* Cu2CdPbS3Te in Cm: r²SCAN (remark: without LO-TO splitting) highest phonon wavenumber at q = 0 (without LO–TO splitting) 280 1/cm
* AgZn5Ga4 in R-3m: PBEsol (remark: without LO-TO splitting) highest phonon wavenumber at q = 0 (without LO–TO splitting) 226 1/cm
* ordered Mg0.25Zn0.75S0.25Te0.75 in R3m: PBEsol (remark: without LO-TO splitting) highest phonon wavenumber at q = 0 (without LO–TO splitting) 315 1/cm
* Mo2WPd3AlGe2 in Pm: SevenNet-0 (machine-learned potential) (remark: without LO-TO splitting) highest phonon wavenumber at q = 0 (without LO–TO splitting) 358 1/cm